Simulation summary

Crystal  Space group  System  Functional  VBM depth below vacuum [eV]
RbLiSe  P4/nmm  (100) surface, 11.4 Å film  HSE06 hybrid DFT  4.56
lithium hexafluoroplumbate (Li2PbF6)  P-31m, No. 162  (11-20) slab, 5.0 Å thick  r2SCAN meta-GGA  9.18
Mg2Al2Se3Te2  P-3m1  sheet, 1 layer  rVV10  5.19
RbNa5As2  Immm  (010) surface, 4.5 Å film  r2SCAN meta-GGA  2.68